DFT results

monoclinic Cu2AgC3N3S3 in Cm, no. 8 | DFT-PBEsol | bulk modulus B: 47 GPa
NaAcTe2 in P63/mmc | PET-MAD-S 1.6 (machine-learned potential) | bulk modulus B: 26 GPa
monoclinic ordered Na0.5Li1.5SrSe2 in Cm, no. 8 | DFT-PBEsol | bulk modulus B: 37 GPa
cubic magnesium scandium nitride MgSc3N in Pm-3m, no. 221 | PET-OMAD-S (machine-learned potential) | bulk modulus B: 94 GPa
cubic KNaCdSn intermetallic in F-43m, no. 216 | DFT-PBEsol | bulk modulus B: 26 GPa
trigonal Hg3Be3Se4Te2 in P3m1, no. 156 | PET-MAD-S 1.6 (machine-learned potential) | bulk modulus B: 51 GPa
tetragonal Ni2WCu intermetallic in P4/mmm, no. 123 | DFT-r2SCAN | bulk modulus B: 225 GPa
tetragonal RuCo2Ga3 intermetallic in P4/mmm, no. 123 | PET-OMat-S (machine-learned potential) | bulk modulus B: 175 GPa
cubic Ba2SrSc intermetallic in F-43m, no. 216 | DFT-PBEsol | bulk modulus B: 15 GPa
orthorhombic Rh2AuZn3 intermetallic in Cmmm, no. 65 | SevenNet-l3i5 (machine-learned potential) | bulk modulus B: 153 GPa
CsPbBiBr6 in P312 | PET-MAD-S 1.6 (machine-learned potential) | bulk modulus B: 10 GPa
hexagonal InGaO3 in P63/mmc | DFT-PBEsol | bulk modulus B: 186 GPa